DFT results

amorphous Ga-Zn oxide (Ga:Zn = 2:1), Ga atom (bonded to 4 O at 1.81 to 1.90 Å) (the higher in coupling of 2 such), defect-free, quenched sample 8
functional: r²SCAN with semicore states
remark: such values missed their lab check; a learned potential made the glass
quadrupole coupling C_Q of ⁷¹Ga: 14.8 MHz

amorphous Ga2O3 (a-Ga2O3), Ga atom (bonded to 4 O; 3.05 Å from the defect) at an O vacancy holding one H (charge +1; as H on metal; the missing O was bonded to 3 Ga; nearest metals Ga at 1.9 Å, Ga at 2.1 Å, Ga at 2.1 Å, Ga at 3.0 Å and Ga at 3.2 Å)
functional: HSE06 on r²SCAN geometries
remark: such values missed their lab check; a learned potential made the glass
quadrupole coupling C_Q of ⁷¹Ga: -23.0 MHz

amorphous Ga-Zn oxide (Ga:Zn = 5:1), Ga atom (bonded to 5 O; 3.68 Å from the defect) at interstitial H (charge -1; as H on metal; nearest metals Ga at 1.6 Å, Ga at 2.1 Å, Ga at 2.5 Å, Ga at 3.0 Å and Ga at 3.7 Å)
functional: HSE06 on r²SCAN geometries
remark: such values missed their lab check; a learned potential made the glass; usually not the lowest form at this charge; includes a lasting rearrangement of the glass
quadrupole coupling C_Q of ⁷¹Ga: 7.3 MHz

amorphous Ga-Zn oxide (Ga:Zn = 1:1), Ga atom (bonded to 4 O; 2.64 Å from the defect) at interstitial H (charge +1; as a hydroxyl; nearest metals Zn at 2.2 Å, Ga at 2.3 Å, Zn at 2.4 Å, Zn at 2.6 Å and Ga at 2.6 Å)
functional: LAK on r²SCAN geometries
remark: such values missed their lab check; a learned potential made the glass; the sign means little, as η is near 1
quadrupole coupling C_Q of ⁷¹Ga: 13.2 MHz

amorphous In-Ga-Zn oxide (In:Ga:Zn = 1:4:1), Ga atom (with a share of the trapped electrons; neighbours O at 1.90, 1.91 and 1.97 Å; nearest metal In at 2.93 Å; 3.04 Å from the defect) at interstitial H (charge -1; as a hydroxyl; nearest metals Ga at 2.4 Å, In at 2.7 Å, Ga at 3.0 Å, Ga at 3.3 Å and Ga at 3.4 Å)
functional: LAK on r²SCAN geometries
remark: such values missed their lab check; a learned potential made the glass; metals trap two of the electrons, and in HSE06 such forms are almost never as stable as charge +1; includes a lasting rearrangement of the glass
quadrupole coupling C_Q of ⁷¹Ga: 15.7 MHz
field-gradient asymmetry η: 0.46

amorphous In-Ga-Zn-O (In:Ga:Zn = 1:2:1), Ga atom (bonded to 4 O; to 5 O without the defect; 2.35 Å from the defect) at an O vacancy (charge +2; the missing O was bonded to 1 In and 2 Ga; nearest metals Ga at 2.1 Å, Ga at 2.3 Å, In at 3.2 Å, In at 3.4 Å and Ga at 3.5 Å)
functional: LAK on r²SCAN geometries
remark: such values missed their lab check; a learned potential made the glass; the structure isn't a minimum in HSE06; includes a lasting rearrangement of the glass
quadrupole coupling C_Q of ⁷¹Ga: 34.4 MHz

a-InGaO (In:Ga = 1:2), Ga atom (bonded to 4 O; to 5 O without the defect; 1.93 Å from the defect) at an O vacancy (charge +2; the missing O was bonded to 3 Ga; nearest metals Ga at 1.9 Å, Ga at 2.2 Å, Ga at 2.6 Å, In at 2.8 Å and Ga at 3.1 Å)
functional: HSE06 on r²SCAN geometries
remark: such values missed their lab check; a learned potential made the glass; includes a lasting rearrangement of the glass
quadrupole coupling C_Q of ⁷¹Ga: -9.1 MHz

a-InGaO (In:Ga = 1:5), Ga atom (bonded to 4 O at 1.80 to 1.94 Å) (the higher in coupling of 2 such), defect-free, quenched sample 5
functional: r²SCAN with semicore states
remark: such values missed their lab check; a learned potential made the glass
quadrupole coupling C_Q of ⁷¹Ga: 24.5 MHz

amorphous In-Ga-Zn-O (In:Ga:Zn = 2:3:1), Ga atom (bonded to 4 O at 1.78 to 1.87 Å), defect-free, quenched sample 4
functional: LAK on r²SCAN geometries
remark: such values missed their lab check; a learned potential made the glass
quadrupole coupling C_Q of ⁷¹Ga: -15.6 MHz

a-InGaO (In:Ga = 1:1), Ga atom (bonded to 4 O at 1.81 to 1.88 Å), defect-free, quenched sample 6
functional: r²SCAN with semicore states
remark: such values missed their lab check; a learned potential made the glass
quadrupole coupling C_Q of ⁷¹Ga: -15.8 MHz

amorphous In-Ga-Zn-O (In:Ga:Zn = 4:1:1), Ga atom (with a share of the trapped electrons; neighbours O at 1.85, 1.87 and 1.90 Å; nearest metal In at 2.79 Å; 1.66 Å from the defect) at an O vacancy with one H 3.7 Å away (charge -1; as H on metal; the missing O was bonded to 4 In; the metals nearest to the vacant site are Ga at 1.7 Å, In at 1.7 Å, In at 1.8 Å, In at 3.2 Å and Zn at 3.6 Å)
functional: HSE06 on r²SCAN geometries
remark: such values missed their lab check; a learned potential made the glass; it may ionize in a larger cell; metals trap two of the electrons, and in HSE06 such forms are almost never as stable as charge +1; the sign means little, as η is near 1
quadrupole coupling C_Q of ⁷¹Ga: 10.1 MHz
field-gradient asymmetry η: 0.91

amorphous In-Ga-Zn-O (In:Ga:Zn = 2:1:2), Ga atom (bonded to 4 O; 2.40 Å from the defect) at interstitial H (charge +1; as a hydroxyl; nearest metals Ga at 2.4 Å, Zn at 2.4 Å, Ga at 2.9 Å, Zn at 3.0 Å and In at 3.3 Å)
functional: r²SCAN
remark: such values missed their lab check; a learned potential made the glass
quadrupole coupling C_Q of ⁷¹Ga: -11.3 MHz
field-gradient asymmetry η: 0.20

a-GaZnO (Ga:Zn = 1:5), Ga atom (bonded to 4 O at 1.82 to 1.87 Å), defect-free, quenched sample 7
functional: LAK on r²SCAN geometries
remark: such values missed their lab check; a learned potential made the glass; the sign means little, as η is near 1
quadrupole coupling C_Q of ⁷¹Ga: 7.9 MHz

amorphous In-Ga-Zn-O (In:Ga:Zn = 1:3:2), Ga atom (bonded to 4 O; 3.58 Å from the defect) at interstitial H (charge -1; as a hydroxyl; nearest metals Zn at 2.7 Å, Ga at 2.7 Å, Ga at 2.9 Å, In at 2.9 Å and Ga at 3.2 Å)
functional: r²SCAN
remark: such values missed their lab check; a learned potential made the glass; metals trap two of the electrons, and in HSE06 such forms are almost never as stable as charge +1
quadrupole coupling C_Q of ⁷¹Ga: 23.3 MHz
field-gradient asymmetry η: 0.23

amorphous In-Ga-Zn-O (In:Ga:Zn = 1:3:6), Ga atom (bonded to 4 O at 1.84 to 1.89 Å), defect-free, quenched sample 5
functional: r²SCAN with semicore states
remark: such values missed their lab check; a learned potential made the glass
quadrupole coupling C_Q of ⁷¹Ga: 23.1 MHz